VPtS2Se2 in C2/m, two-dimensional crystal, 2-layer / rVV10 / DOS near E_F (about ±0.2 eV) 0.361 states/eV per atom / DOS spin polarization near E_F 48.68 % / maximum atom-resolved spin moment 1.067 Bohr magnetons
SrScIn in P4/nmm / PET-OMAD-S (machine-learned potential) / lowest zone-center optical phonon frequency (negative if imaginary) 79.12 cm⁻¹
MnBe3Se4 in P-43m / r2SCAN meta-GGA (remark: not the ground state) / D_calc 4.301 g/cc / average nearest-neighbor distance ⟨d_NN⟩ 2.298 Å / cell parameter a 5.356 Å / average distance from Be to its 4 nearest neighbors 2.275 Å / average distance from Mn to its 4 nearest neighbors 2.465 Å
CsH (caesium hydride) in P-6m2, neutral hydrogen monovacancy, supercell of 36 atoms, under cesium-rich conditions / HSE06 hybrid DFT (remark: doubtful: it includes the strain energy of another functional's geometry) / formation energy 0.5 eV
BaMg3Ga2 in C2/m, (110) face, t_film = 8.8 Å / r2SCAN+SOC / DOS near E_F (about ±0.2 eV) 0.601 states/eV per atom
LuScNb2O8 in P2 / SevenNet-0 (machine-learned potential) / shear modulus (VRH average) 50.07 GPa / E_VRH 134.7 GPa / highest phonon frequency at q = 0 for the cell used in the calculation 771.0 cm⁻¹ / Poisson's ratio (Hill) 0.345 / aggregate compressional wave velocity V_P 5.962 km/s / v_t (polycrystal) 2.902 km/s
GeS2 (germanium disulphide) in P42/nmc, scandium substitutional on germanium, 1 out of 8 / HSE06+D3(BJ) (remark: doubtful: it includes the strain energy of another functional's geometry) / substitution energy E_sub -1.9 eV
Pb3SnS2Se2 in Pmm2, arsenic substitutional on selenium (next to 6 Pb), 1 out of 8 / DFT (PBEsol) / substitution energy E_sub 1.5 eV
Pd4Cu3InSn in Cm / HSE06 hybrid DFT / bulk modulus 139 GPa
CaPt2GaSi in P4/nmm, (100) face, t_film = 6.2 Å / r2SCAN meta-GGA / work function Φ 4.0 eV
KTaO3 (potassium metatantalate) in R-3, (11-20) face, t_film = 5.4 Å / DFT (PBEsol) / ionization potential 6.0 eV
BaFeAl3 in Pm-3m, copper substitutional on iron, 1 out of 7 / r2SCAN meta-GGA / DOS near E_F (about ±0.4 eV) 0.370 states/eV per atom
SrCuAs in I41md, neutral Cu vacancy, 54-atom cell / PBEsol+D3(BJ) / calculated energy gap between occupied and unoccupied states 0.000 eV
HgIn4P4S in R3m, Sb substituting for S, 1 in 4 / r2SCAN meta-GGA / cell parameter a 4.181 Å / unit cell dimension c 51.84 Å / average bond length at the dopant site (4 nearest neighbors) 2.748 Å / relative change in mean atomic volume 1.357 %
YHBrI in P-3m1 / HSE06+D3 / cell parameter a 3.899 Å / unit cell dimension c 15.06 Å / D_calc 4.970 g/cc / average nearest-neighbor distance ⟨d_NN⟩ 2.624 Å / average layer-to-layer distance 7.532 Å
FrK2CrO4 in I-42m, (100) surface, 9.6 Å film / r2SCAN meta-GGA / surface energy γ 0.4 J/m^2
Au3Ag2In3 in C2/m, lead substitutional on indium (next to 4 Ag and 6 Au), 1 out of 9 / WC (remark: doubtful: it includes the strain energy of another functional's geometry) / substitution energy E_sub 0.6 eV
Ni9InSn2 in P4/mmm, neutral nickel monovacancy (site 3 of 4), 48-atom supercell, referenced to the pure elements / DFT (PBEsol) / formation energy 1.1 eV
CuPtBiS3 in P212121, cadmium substitutional on copper, 12.5% Cd doping / HSE06 hybrid DFT / calculated maximum gap around the Fermi energy 1.252 eV / calculated energy gap between occupied and unoccupied states 0.000 eV
ordered GaTe0.25S0.75 in Cm, iodine substitutional on sulfur (site 1 of 3), 1 out of 12 / DFT-LDA (remark: doubtful: it includes the strain energy of another functional's geometry) / substitution energy E_sub 1.6 eV
ordered GaSe0.25S0.75 in C2/m, two-dimensional crystal, 2-layer / r2SCAN+D3(BJ)-ATM / cleavage energy 0.2 J/m^2
Fr2MgH4 in I4/mmm / r2SCAN meta-GGA / calculated maximum gap around the Fermi energy 3.260 eV / calculated energy gap between occupied and unoccupied states 3.260 eV
GeF2 (germanium(II) fluoride) in P212121, copper substitutional on germanium, 1 out of 8 / HSE06 hybrid DFT / calculated maximum gap around the Fermi energy 2.700 eV / calculated energy gap between occupied and unoccupied states 2.466 eV / cell spin magnetic moment 1 Bohr magnetons / maximum atom-resolved spin moment 0.801 Bohr magnetons
NbRu3Ge2 in P4/mmm, (101) face, t_film = 8.6 Å / optB88-vdW (remark: doubtful: it includes the strain energy of another functional's geometry) / surface energy γ 1.9 J/m^2